DFT-PBE predicts that a Ga substitutional on Al (Ga(Al)) in hexagonal AlNiZr (P6̄2m, #189) (doped with 16.7% gallium) has a density of states within about 0.4 eV of the Fermi level of 0.590 states/eV per atom.
SCAN gives the wurtzite magnesium telluride(101̄0) surface (slab thickness = 7.9 Å) an electron affinity of 3.0 eV.
SevenNet-l3i5 (machine-learned potential) predicts that an As substitutional on O (As(O)) (site 3 of 5) in monoclinic silica (SiO₂) (C2, #5) (1 out of 16) has a substitution energy of 5.8 eV.
HSE06@PBE predicts that a (100)-oriented film of BeLiAs (around 9 Å in thickness, indices relative to the ordered structure's axes) has an electron affinity of 2.9 eV.
PBE0@PBE gives a 2D slab of alpha-platinum dioxide (P3̄m1, #164) (4 ML) an electron affinity of 4.9 eV.
DFT-PBEsol predicts that the tetragonal PtK₂H₄(100) surface (I4/mmm, #139) (slab thickness = 11.3 Å) has an ionization energy of 4.9 eV.
DFT-PBEsol gives a N substitutional on O (N(O)) (site 6 of 6) in orthorhombic WHfO₅ (Pmm2, #25) (doped with 5% nitrogen) a net spin moment of the cell of 1.008 μB and a largest spin moment on one atom of 0.518 μB.
DFT-PBE predicts that PdSeS (Pca21) (remark: doubtful: it includes the strain energy of another functional's geometry) has a formation energy of -0.2 eV per atom.
DFT-PBEsol predicts that Bi substituting for Ge in WGeSi (I4mm) (1 in 9) has a lattice constant a of 3.280 Å, a lattice constant c of 8.132 Å, a mean distance from the doped site to its 10 nearest neighbours of 2.772 Å and a change in volume per atom of 3.109 %.
PET-MAD-S 1.6 (machine-learned potential) predicts that a neutral Pt-on-Pd antisite defect (Pt(Pd)) (6-fold site) in monoclinic Pd₃Pt₂Ti₃Si₈ (Pm, #6) (32-site supercell, all Δμ = 0 relative to the elemental phases) has a formation energy of -0.4 eV.
DFT-PBEsol predicts that the (001) facet of tetragonal stannous fluoride (SnF₂) (P4₁2₁2, #92) (slab thickness = 6.3 Å) has an ionization energy of 5.5 eV.
DFT-PBE predicts that a neutral O vacancy defect (Vac(O)) (next to 1 Nb and 1 Sn) in tetragonal SnNbBa₂O₆ (P4/mmm, #123) (30-site supercell, all Δμ = 0 relative to the elemental phases) has a formation energy of 4.4 eV.